| compound | space group | system | theory | energy relative to the unstrained cell [meV/atom] | mean in-plane stress, positive in tension [GPa] |
|---|---|---|---|---|---|
| monoclinic lanthanum yttrium palladium oxide (LaY3Pd4O10) | Pm | -2.4% (001) biaxial strain | PBEsol | 11.95 | -6.509 |